| formula | system | functional | effective coordination number of Be | mean bond length of beryllium atoms [Å] | effective coordination number of Zn | mean bond length of zinc atoms [Å] | effective coordination number of O | mean bond length of oxygen atoms [Å] |
|---|---|---|---|---|---|---|---|---|
| sphalerite-structure BeO:Zn (8.33 at.% of cations) | stress-free, one quasi-random Be44Zn4O48 cell | r2SCAN+rVV10 | 4.0 | 1.651 | 4.0 | 1.893 | 3.8 | 1.657 |